At the r²SCAN level, K2HfTeO6 (Fm-3m) (+1.2% uniaxial strain along [001]) shows a static k value of 16.7.
According to r²SCAN+D3(BJ)-ATM, NaScBi2O6 (R3, #146) (remark: doubtful) has a static k value of 21.5.
According to r²SCAN, Cu2ZnSiS4 (Pmn21) (-0.75% biaxial strain in the (001) plane) has a static k value of 8.7.
At the r²SCAN level, MgBe2ZnSe3S (Cm) shows a static k value of 8.2.
At the GGA-PBEsol level, NaRb2TlF6 (R-3, #148) ((0001)-plane biaxial strain: -2.25%) shows a static k value of 11.0.
At the GGA-PBEsol level, CsTlO2 (R-3m) (-2.25% biaxial strain in the (0001) plane, other dimensions held) shows a static k value of 15.1.
At the GGA-PBEsol level, α-germanium nitride ((11-20)-plane biaxial strain: +3.6%) shows a static k value of 10.4. When Ge3N4 (phase not stated) is measured, the static permittivity is 6.5 (film).
At the GGA-PBEsol level, Na2PdPtP2S8 (Fmmm, #69) (remark: doubtful) shows a static k value of 8.4.
At the GGA-PBEsol level, B2GaAl2N5 (I-4m2, #119) shows a static k value of 11.0.
According to r²SCAN, sodium yttrium sulfide (I41/amd, #141) has a static k value of 15.0.
At the r²SCAN level, CdSnGeZnO4 (Pm, #6) shows a static k value of 16.6.
According to r²SCAN, Zn4SSe3 (P3m1) (-1.5% biaxial strain in the (0001) plane) has a static k value of 8.9.